Within vdW-DF3-opt1, Au substituting for Pd in Sc2Pd2Ge in C2/c (1 in 12) is found to have a density of states within about 0.4 eV of the Fermi energy of 0.578 states/eV per atom.

A neutral Pd-on-Zr antisite (12-fold site) in Zr6PdTe2 in P31m (27-atom cell) was studied in DFT (PBEsol), where its density of states within about 0.4 eV of the Fermi energy equals 0.727 states/eV per atom.